Computed values

near-interface Al-O bond (regular, non-defective) in the Al₂SiO₅/GaN(0001) stack, 1.4 Å into the amorphous Al2SiO5 from interface 1, the Ga face, (0001), of GaN against Al2SiO5, total charge 0, reaction: among the atoms of Al-O + HF, a step that breaks O-H, O-Al, O-Al, Al-F, Al-O and Al-F and forms O-H, Al-O, Al-F and Al-O by r2SCAN (remark: one path at one site in one model; an end point may not be fully relaxed; not checked against measurements) => energy of the reaction-path starting point relative to the neutral site and HF at infinite separation 0.25 eV
V_O near the a-Al₂O₃/a-SiO₂ interface, 6.1 Å into the amorphous SiO2 from interface 1, total charge 0, reaction: among the atoms of Si-Si + HF, a step that breaks F-H and forms Si-H and Si-F by r2SCAN (remark: one path at one site in one model; may include a change elsewhere in the stack; the reactants have a lower arrangement; not checked against measurements) => energy of the reaction-path starting point relative to the neutral site and HF at infinite separation -0.22 eV